| formula | space group | system | theory | remark | result |
|---|---|---|---|---|---|
| monoclinic Mo2S2SeTe | C2/m | - | rVV10 | without LO-TO splitting | highest zone-center phonon frequency 401 cm⁻¹ |
| rhombohedral TiBaF6 | R-3m | (11-20) face, 3.7-Å-thick slab | HISS+SOC | - | calculated smallest direct gap 8.142 eV |
| tetragonal InRh2Pu2 | P4/mbm | (100) face, 11.1-Å-thick slab | MACE-MPA-0 (machine-learned potential) | - | surface energy 1.17 J/m² |
| rhombohedral AlAu6MgBa2 | R-3m | - | r2SCAN meta-GGA | - | volume 25.1 Å³ per atom |